{"formula": "niobium molybdenum oxide NbMoO₄", "sg": "Cmmm", "case": "(010) surface", "xc": "DFT-r2SCAN", "E_surf [J/m^2]": 0.91}
{"formula": "As₂TeSe₆(101) surface", "sg": "C2/m", "xc": "r2SCAN+D4", "E_surf [J/m^2]": 0.20}
{"formula": "scandium magnesium carbide Sc₃MgC", "sg": "Pm3̄m", "case": "(310) surface", "xc": "DFT-r2SCAN", "E_surf [J/m^2]": 1.49}
{"formula": "Mn-Al compound MnAl₁₂", "sg": "Im3̄", "case": "(111) surface", "xc": "DFT-r2SCAN", "E_surf [J/m^2]": 1.17}
{"formula": "scandium hafnium nitride ScHf₅N₄", "sg": "C2/m", "case": "(401) surface", "xc": "DFT (LDA)", "E_surf [J/m^2]": 2.38}
{"formula": "MnSn15Te16", "sg": "Im-3m", "case": "(100) surface", "xc": "r2SCAN+rVV10", "E_surf [J/m^2]": 0.35}
{"formula": "Sc₄AsS₂(023) surface", "sg": "Cmcm", "xc": "r2SCAN+rVV10", "E_surf [J/m^2]": 1.18}
{"formula": "niobium gallium boride Nb₄GaB", "sg": "P4/mcc", "case": "(100) surface", "xc": "DFT-r2SCAN", "E_surf [J/m^2]": 2.46}
{"formula": "Mn11Pb8", "sg": "Pnma", "case": "(100) surface", "xc": "DFT-r2SCAN", "E_surf [J/m^2]": 0.64}
{"formula": "Cu7CdIn8Te16", "sg": "I-4", "case": "(114) surface", "xc": "DFT-r2SCAN", "E_surf [J/m^2]": 0.30}
{"formula": "MgS₂O₇ (magnesium disulfate)", "sg": "P2₁2₁2₁", "case": "(100) surface", "xc": "DFT-r2SCAN", "E_surf [J/m^2]": 0.18}
{"formula": "Ni-Cu-Al compound NiCuAl", "sg": "P3̄m1", "case": "(011̄2) surface, no spin", "xc": "DFT-r2SCAN", "E_surf [J/m^2]": 1.80}
{"formula": "Ca-Zn compound Ca₅Zn₃", "sg": "I4/mcm", "case": "(103) surface", "xc": "DFT-r2SCAN", "E_surf [J/m^2]": 0.66}
{"formula": "calcium scandium platinum arsenide Ca₂ScPt₇As₃", "sg": "I4̄m2", "case": "(116) surface", "xc": "DFT-r2SCAN", "E_surf [J/m^2]": 1.14}
{"formula": "Li2Mn5Si5O16", "sg": "P1", "case": "(01-2) surface", "xc": "r2SCAN+U", "remark": "may be polar", "E_surf [J/m^2]": 0.98}
{"formula": "W-Re compound W₃Re", "sg": "Fm3̄m", "case": "(110) surface", "xc": "DFT-PBEsol", "E_surf [J/m^2]": 3.41}